Computed values

gas-phase reaction CoCp2 + Si(OH)4 → Co(OSi(OH)3)Cp + CpH, second reactant: a molecular model of a silanol, in a model with no Si-H; surface modeled: silica
functional: transition-state theory with Eckart tunneling on ωB97M-V//ωB97X-D3(BJ)
remark: not checked against measurements; needs a change of spin, so may be far slower
log10 of the rate constant in cm³ molecule⁻¹ s⁻¹ (100 °C, quartet path, high-pressure limit): -21.2
log10 of the rate constant in cm³ molecule⁻¹ s⁻¹ (200 °C, quartet path, high-pressure limit): -19.7
log10 of the rate constant in cm³ molecule⁻¹ s⁻¹ (300 °C, quartet path, high-pressure limit): -18.7
log10 of the rate constant in cm³ molecule⁻¹ s⁻¹ (400 °C, quartet path, high-pressure limit): -18.0